Calculated properties

r2SCAN predicts that the (111) surface of Dy2Hf2O7 (Fd-3m) has a surface energy γ of 1.1 J/m2.
r2SCAN gives the AlCu₃Ho₃Si₂ (140) surface (Amm2, no. 38) a surface energy γ of 1.5 J/m2.
r2SCAN+rVV10 gives the Ba₄Sb₂Te (221̄) surface (Cc, no. 9) a surface energy γ of 0.6 J/m2.
r2SCAN predicts that the Cu₁₁As (112) surface (P4/mmm, no. 123) has a surface energy γ of 1.4 J/m2.
r2SCAN predicts that the (02-1) surface of GdGa18B5N24 (P1) has a surface energy γ of 1.6 J/m2.
r2SCAN+rVV10 gives the ZnMgGe₂Te₅ (011̄3) surface (P3m1, no. 156) a surface energy γ of 0.2 J/m2.
r2SCAN gives the PdBe₁₁Se₁₂ (101̄0) surface (P321, no. 150) (remark: perhaps lowered by a distortion) a surface energy γ of 0.1 J/m2.
r2SCAN+rVV10 gives the (2-1-11) surface of InAl3Te6 (P32) (remark: perhaps lowered by a distortion) a surface energy γ of 0.6 J/m2.
r2SCAN gives the PtZn₂O₄ (100) surface (P4₁22, no. 91) a surface energy γ of 1.6 J/m2.
r2SCAN gives the ThCo₂La₂BaO₈ (102) surface (P4/mmm, no. 123) a surface energy γ of 0.9 J/m2.
r2SCAN predicts that the (211) surface of TiFe3Co8Ge4 (Pm-3m) has a surface energy γ of 2.3 J/m2.
r2SCAN predicts that the (210) surface of Ge23RuN32 (P-43m) (remark: may be polar) has a surface energy γ of 2.1 J/m2.
r2SCAN gives the Cu₆MnTa (100) surface (Fm3̄m, no. 225) a surface energy γ of 1.6 J/m2.
r2SCAN+rVV10 gives the RbSiF₅ (110) surface (P2₁2₁2₁, no. 19) (remark: perhaps lowered by a distortion) a surface energy γ of 0.2 J/m2.
r2SCAN+D4 predicts that the (0001) surface of Ta3MoS6 (P6322) has a surface energy γ of 1.1 J/m2.
r2SCAN gives the (1-10) surface of Mg7PtV16O48 (P-1) a surface energy γ of 0.8 J/m2.
r2SCAN gives the TaCaAsO₆ (310) surface (Pna2₁, no. 33) a surface energy γ of 0.9 J/m2.
r2SCAN gives the (3-1-21) surface of BiAl3Te6 (P-31c) a surface energy γ of 0.2 J/m2.
r2SCAN+rVV10 gives the GaBiBa₂O₆ (100) surface (Fm3̄m, no. 225) a surface energy γ of 1.3 J/m2.
PBEsol gives the W₄VGe₂Si (101) surface (I4/mcm, no. 140) a surface energy γ of 2.3 J/m2.
r2SCAN gives the (10-10) surface of Lu2O2S (P63/mmc) (remark: may be polar) a surface energy γ of 2.1 J/m2.
r2SCAN predicts that the Fe₆Si₂P (112̄1) surface (P6̄2m, no. 189) has a surface energy γ of 1.6 J/m2.
PBEsol predicts that the Ga₂TaSi (100) surface (Cmmm, no. 65) (remark: perhaps lowered by a distortion) has a surface energy γ of 0.8 J/m2.
r2SCAN gives the (111) surface of Ta3MoNi2 (Fmm2) (no spin) a surface energy γ of 3.0 J/m2.